According to r2SCAN molecular dynamics, the recoil ejection of NH from the surface of β-Si3N4(0001) with NH2 and NH coverages of 6.0 and 6.0 nm⁻² (kick along the outward normal to the group NH as a whole, which has 2 N-Si bonds to the surface and whose N lies 2.35 Å below the highest atom, 1.50 nm² cell at 0 K, one trajectory after a recoil of 11.26 eV) has an attractive force drawing NH back to the surface after 4.62 fs of 6.39 eV/Å, an attractive force drawing NH back to the surface after 10.01 fs of 6.33 eV/Å, an attractive force drawing NH back to the surface after 16.68 fs of 3.47 eV/Å, an attractive force drawing NH back to the surface after 25.04 fs of 1.29 eV/Å, an attractive force drawing NH back to the surface after 35.51 fs of 1.53 eV/Å and an attractive force drawing NH back to the surface after 50.56 fs of 1.08 eV/Å.